compound; symmetry; case; theory; remark; result
a-SiO2 terminated by OH at an areal density of 4.1 nm⁻²; -; "band of the antisymmetric C-H stretch of CH3 bonded to N (mixed with the antisymmetric C-H stretch of CH3 bonded to Si; the lower in wavenumber of 2 such; one mode per cell) at the reacting site before the step O-H* + O-SiMe2(NMe2)* → (O)2SiMe2* + HNMe2 (earlier: SiMe2(NMe2)2 binds at O-H and loses NMe2 as HNMe2), supercell cross-section 1.5 nm²"; rev-vdW-DF2; "such values missed their lab check in r2SCAN+rVV10; one small patch, and a learned potential made the glass"; ω_harm 3013 1/cm
otherwise H-covered Si(001)-2×1; -; gain peak (mostly the antisymmetric Si-H stretch of SiH3 bonded to Ge) in the infrared difference spectrum (after less before, reacting groups only, field normal to the surface, 20 cm-1 line width) of the step Si2H6(g) → SiH3* + SiH3* (at neighbouring atoms of two dimers in one row (bare Ge and bare Ge)), 2.4 nm² cell; r2SCAN+rVV10; the product may have lower forms; ω_harm 2218 1/cm
(0001)-oriented β-Si3N4 with 6.0 NH2 and 6.0 NH surface species per nm²; -; "band of the rock of CH3 bonded to N (the 2nd highest in wavenumber of 4 such; one mode per cell) at the reacting site after the step N-H* + SiMe2(NMe2)2 → N-SiMe2(NMe2)* + HNMe2, supercell cross-section 1.5 nm²"; GGA-PBEsol; "such values missed their lab check in r2SCAN+rVV10; the product may have lower forms"; ω_harm 1117 1/cm
baddeleyite-type hafnia; -; defect pair of a carbon substitutional on oxygen and a magnesium substitutional on hafnium (CO–MgHf), charge 0, at a 3-fold site of O, C1 symmetry, local vibrational mode: the only one, mainly a stretch of O-C; r²SCAN; its lab check passed, but had no case like this; "harmonic vibrational wavenumber 1227 1/cm; harmonic LVM frequency (defect carbon as ¹³C instead of ¹²C) 1198 1/cm; harmonic wavenumber after ¹⁶O → ¹⁸O isotopic substitution of one oxygen atom 1.33 Å from the defect's carbon 1201 1/cm"
wurtzite GaN; P63mc; interstitial N, charge +2, C1 but nearly Cs symmetry, local vibrational mode: the highest of 3, mainly a stretch of N-N; PBEsol at r2SCAN's lattice; -; harmonic vibrational wavenumber 1729 1/cm